Computed values

CrO4Y (P2_1/c) by r2SCAN+U => energy above the convex hull 59 meV/atom, density ρ 4.63 g/cm³